DFT results

Task: estimate the WC result for NaAg₂Bi₃ZrS₈ [C2/m] (remark: doubtful: it includes the strain energy of another functional's geometry).
Answer: formation energy -0.6 eV per atom

Task: estimate the mBEEF result for the yttrium tin nitride Y₂SnN [R-3m] (remark: doubtful: it includes the strain energy of another functional's geometry).
Answer: formation energy -1.3 eV per atom

Task: estimate the MACE-MPA-0 (machine-learned potential) result for Fe5Co4Pd [P4/m].
Answer: formation energy 0.0 eV per atom

Q: What does HSE give for the cobalt molybdenum arsenide CoMoAs₂ [P6₃/mmc] (remark: doubtful: it includes the strain energy of another functional's geometry)?
A: The formation energy is -0.2 eV per atom.

Task: estimate the GGA-PBEsol result for the lanthanum gallium aluminum silicide La₂GaAlSi₄ [Amm2].
Answer: formation energy -0.5 eV per atom

Q: What does TM give for Cs2ZrCl4Br2 [C2/m] (remark: doubtful: it includes the strain energy of another functional's geometry)?
A: The formation energy is -2.1 eV per atom.

Task: estimate the GGA-PBEsol result for lead metastannate (PbSnO₃) [R-3].
Answer: formation energy -1.5 eV per atom

Q: What does BLYP+D3 give for InAl₄As₃Sb₂ [Cm] (remark: doubtful: it includes the strain energy of another functional's geometry)?
A: The formation energy is -0.5 eV per atom.

Q: What does HSE give for Al2InGaP3Sb [Amm2]?
A: The formation energy is -0.5 eV per atom.

Task: estimate the PET-OMat-S (machine-learned potential) result for the Sc-Ru-Ir-Al compound Sc₃Ru₂IrAl₃ [P-62m].
Answer: formation energy -0.7 eV per atom

Task: estimate the HSE result for HfZrTi2As2 [Cmcm].
Answer: formation energy -1.1 eV per atom

Task: estimate the r²SCAN result for GaAl₂In₃P₃Sb₃ [Pmm2].
Answer: formation energy -0.3 eV per atom